Simulation summary

- Be8Ge8BiAs3P12 (C2), light: sun, lifetime: 1, gap: HSE06, bands: semilocal: HSE06, with r²SCAN's spin-orbit correction calculated band gap in the cell 1.05 eV